DFT results

When a (11-20)-oriented ordered Sc0.75In0.25N surface (R-3m) (4.9 Å film) is calculated with PBE, the nearest-neighbor distance averaged over all atoms is 2.191 Å, the geometric slab thickness excluding atomic radii is 3.513 Å and the separation of the closest pair of atoms is 2.102 Å.
When FePtNi2 (Pmmm) is calculated with r2SCAN, the electronic density of states near the Fermi level (within about 0.2 eV) is 0.778 states/eV per atom, the mean carrier speed at the Fermi energy is 3.297 10⁵ m/s, the spin polarisation near the Fermi level is -59.01 % and the highest spin moment of any atom is 3.188 μ_B.
When a (100)-oriented Ga3P2As surface (I-4m2) (7.8 Å film) is calculated with SevenNet-l3i5 (machine-learned potential), the surface formation energy is 0.65 J/m2.
We ran PBEsol+U on a neutral O interstitial in BaSr2Ti3O9 (P4/mmm) (30-atom cell) and found that its cell spin magnetic moment is 2 μ_B.
We ran revTPSS on a (010)-oriented In2GaPAs2 surface (Cm) (8.3 Å film) and found that its electron affinity is 3.81 eV.
When ZrB2 (Cmmm) is calculated with r2SCAN, the electronic density of states near the Fermi level (within about 0.4 eV) is 0.091 states/eV per atom.
When CsAg2Cl2Br (P21/m) is calculated with PBEsol, the bulk modulus B0 is 9 GPa.
We ran PET-MAD-S 1.6+D3(BJ) (machine-learned potential) on SiV2MoO10 (P-4) (remark: without LO-TO splitting) and found that its ω_max(Γ) is 1031 cm^-1.
When O substituting for N (site 4 of 4) in In3GaN4 (P3m1) (1 in 16) is calculated with SevenNet-l3i5 (machine-learned potential), the substitutional energy is -2.48 eV.
When a neutral Al vacancy in NbRu2Al (Fm-3m) (32-atom cell, from the pure elements) is calculated with PET-MAD-S 1.6 (machine-learned potential), the E_form is 3.94 eV.
We ran BLYP on CuAlHf2O6 (R3) (remark: doubtful) and found that its hole effective mass (harmonic mean over directions) is 4.913 m₀.
We ran PBE+D3(BJ) on a nanosheet of WTeSe (C2/m) (2 layers) and found that its electron affinity is 3.63 eV.
We ran PBEsol on a neutral antimony antisite on the indium site (next to 1 As and 3 Sb) in ordered InAs0.5Sb0.5 (P3m1) (36-atom cell, from the pure elements) (remark: doubtful) and found that its E_form is 1.31 eV.
When a (11-20)-oriented CdSiCTe surface (R3m) (5.8 Å film) is calculated with PBEsol, the electron affinity is 4.49 eV.
When a (0001)-oriented TaGeSi surface (P3212) (11.1 Å film) is calculated with PBE, the surface formation energy is 2.04 J/m2.
When a neutral carbon vacancy defect (site 3 of 5) in GeSi5C5Sn (P3m1) (36-atom cell) is calculated with PBEsol, the electronic density of states near the Fermi level (within about 0.4 eV) is 0.217 states/eV per atom.
We ran PBEsol on a (10-10)-oriented TiPdGe surface (P-62m) (9.5 Å film) and found that its nearest-neighbor distance averaged over all atoms is 2.533 Å, its geometric slab thickness excluding atomic radii is 8.155 Å and its separation of the closest pair of atoms is 2.417 Å.
When a (001)-oriented FeSi-type CrSi surface (4.5 Å film) is calculated with PBEsol (remark: doubtful), the surface formation energy is 2.13 J/m2.
We ran PBE on the (001) surface plane of galena (PbS) (Fm-3m) (8.9 Å film) (remark: doubtful: it includes the strain energy of another functional's geometry) and found that its surface formation energy is 0.22 J/m2.
When a neutral manganese vacancy defect in MnFePtNi (P4mm) (32-atom cell) is calculated with PBEsol, the mean outward NN displacement Δr around the defect is -0.037 Å and the maximum host-atom displacement is 0.132 Å.
When a (010)-oriented SnPbSi3CGe4 surface (Cm) (7.8 Å film) is calculated with r2SCAN, the calculated band gap Eg is 0.00 eV.
We ran HSE06 on a sheet of SrCdBr4 and found that its electron affinity is 3.80 eV.
When the (010) surface of Sb2SeTe2 (Cm) (8.4 Å film) is calculated with PBE, the nearest-neighbor distance averaged over all atoms is 2.732 Å, the geometric slab thickness excluding atomic radii is 9.062 Å and the separation of the closest pair of atoms is 2.581 Å.
We ran MACE-MPA-0 (machine-learned potential) on a neutral Ag vacancy (site 5 of 5) in Ag4In (P-6m2) (40-atom cell, In-rich) and found that its E_form is 0.82 eV.